Simulation summary

| Formula | Space group | Case | Method | Cleavage energy [J/m²] |
|---|---|---|---|---|
| trigonal F2 O6 P2 Zr1 | P3̄m1 | 2D sheet, 2 layers | HSE06+D3 | 0.20 |